Calculated properties

According to PBE, Na2SbNbO6 in P4/mmm has a harmonic average of the effective mass of holes over crystal directions of 1.570 m_0.
At the PBE+D3(BJ) level, Mo4S3Se3Te2 in Pm shows a harmonic average of the effective mass of holes over crystal directions of 0.968 m_0.
At the GFN1-xTB (tight binding) level, AlB5N6 in P-62m (at 1.5 GPa) shows a harmonic average of the effective mass of holes over crystal directions of 1.347 m_0.
At the PBE level, InGa5P3As3 in P3m1 (at 4.5 GPa) shows a harmonic average of the effective mass of holes over crystal directions of 0.153 m_0.
According to PBE, anatase (TiO2) ((100) biaxial strain, ε = -0.8%) has a harmonic average of the effective mass of holes over crystal directions of 1.470 m_0, a ΔE vs. the undeformed cell of 1.452 meV atom⁻¹ and an average of the two in-plane principal stresses (tension taken as positive) of -2.265 GPa. Experiment gives unstrained TiO2 (anatase, I41/amd) a hole mass of 0.8 m_e (298 K).
According to GLLB-SC, Si2GeO6 in C2 (+2.4% equibiaxial strain in (001), other strain components zero) (remark: doubtful) has a harmonic average of the effective mass of holes over crystal directions of 4.012 m_0.
According to PBEsol, KCr3O8 in C2/m (-2% uniaxial deformation along [001]) (remark: doubtful: the gap is so narrow that the bands may be inverted) has a harmonic average of the effective mass of holes over crystal directions of 2.258 m_0.
According to PBE, LaYAl2O6 in I-42m (remark: doubtful) has a harmonic average of the effective mass of holes over crystal directions of 1.120 m_0.
At the PBEsol level, SrBiSbO6 in P312 (at 5 GPa) shows a harmonic average of the effective mass of holes over crystal directions of 3.312 m_0.
According to PBE, BaNb2Ta2O11 in R-3m (remark: doubtful) has a harmonic average of the effective mass of holes over crystal directions of 2.245 m_0.
According to PBE+D3(BJ), cubic CsSnBr3 in Pm-3m (-1% uniaxial deformation along [110]) has a harmonic average of the effective mass of holes over crystal directions of 0.048 m_0, a ΔE vs. the undeformed cell of 0.231 meV atom⁻¹ and a stress along the uniaxial loading direction (positive for tension) of -0.174 GPa.
At the WC level, GeHfO3 in Pm-3m (at 3 GPa) (remark: doubtful) shows a harmonic average of the effective mass of holes over crystal directions of 1.631 m_0.
According to PBE, BaSrTi2O6 in Pm ((100) biaxial strain, ε = +2.4%) has a harmonic average of the effective mass of holes over crystal directions of 1.254 m_0.
According to PBE+D3(BJ), InGaSeS in P3m1 (at 3 GPa) has a harmonic average of the effective mass of holes over crystal directions of 0.221 m_0.
According to LAK, a two-dimensional (2D) nanosheet of MgSn3O4 has a harmonic average of the effective mass of holes over crystal directions of 7.584 m_0.
According to PBE, GeZr2O6 in C2 (remark: doubtful) has a harmonic average of the effective mass of holes over crystal directions of 3.593 m_0.
According to r²SCAN, KBiF4 in Cmmm (remark: doubtful) has a harmonic average of the effective mass of holes over crystal directions of 2.518 m_0.
According to r²SCAN, K2CuSb in Cmcm (-1% biaxial strain in the (001) plane) has a harmonic average of the effective mass of holes over crystal directions of 1.369 m_0, a ΔE vs. the undeformed cell of 0.877 meV atom⁻¹ and an average of the two in-plane principal stresses (tension taken as positive) of -0.372 GPa.
According to mBJ, alpha-K2CO3 (remark: doubtful) has a harmonic average of the effective mass of holes over crystal directions of 4.870 m_0.
At the PW91 level, SnSi3S8 in C2 shows a harmonic average of the effective mass of holes over crystal directions of 1.698 m_0.
According to WC, hexagonal Na3Sb (+1.5% equibiaxial strain in (0001), other strain components zero) has a harmonic average of the effective mass of holes over crystal directions of 0.172 m_0, a ΔE vs. the undeformed cell of 2.265 meV atom⁻¹ and an average of the two in-plane principal stresses (tension taken as positive) of 0.784 GPa.
At the optB88-vdW level, insoluble anhydrite (CaSO4) ((100) biaxial strain, ε = -0.5%) shows a harmonic average of the effective mass of holes over crystal directions of 3.211 m_0, a ΔE vs. the undeformed cell of 0.368 meV atom⁻¹ and an average of the two in-plane principal stresses (tension taken as positive) of -0.941 GPa.
According to r²SCAN, AlBNP in P3m1 has a harmonic average of the effective mass of holes over crystal directions of 0.376 m_0.
According to vdW-DF2, double perovskite MgLa2TiO6 (at 3 GPa) (remark: doubtful) has a harmonic average of the effective mass of holes over crystal directions of 1.216 m_0.
According to PBEsol, InScO3 in C2/m has a harmonic average of the effective mass of holes over crystal directions of 2.626 m_0.
According to LAK, K4AgAuBi2 in C2/m has a harmonic average of the effective mass of holes over crystal directions of 1.253 m_0.
At the PBEsol level, InAlSb2 in P-4m2 (-0.5% uniaxial deformation along [100]) shows a harmonic average of the effective mass of holes over crystal directions of 0.080 m_0, a ΔE vs. the undeformed cell of 0.168 meV atom⁻¹ and a stress along the uniaxial loading direction (positive for tension) of -0.334 GPa.
According to LDA (VWN), ZrTeO4 in Cmmm has a harmonic average of the effective mass of holes over crystal directions of 2.715 m_0.
At the PBE level, BaAl2HfO6 in Imm2 shows a harmonic average of the effective mass of holes over crystal directions of 1.181 m_0.
At the PBE level, SnSiO4 in F222 ((001) biaxial strain, ε = -3%) (remark: doubtful) shows a harmonic average of the effective mass of holes over crystal directions of 2.672 m_0.
According to PBE, Sc3InAl4N8 in R-3m has a harmonic average of the effective mass of holes over crystal directions of 0.496 m_0.
According to PBE, ScInN2 in R-3m has a harmonic average of the effective mass of holes over crystal directions of 0.420 m_0, a polycrystalline shear modulus in the Voigt-Reuss-Hill approximation of 100.4 GPa, a VRH-averaged elastic modulus E of 253.9 GPa, a second-order elastic constant C11 of 355.9 GPa and a second-order elastic constant C12 of 103.6 GPa.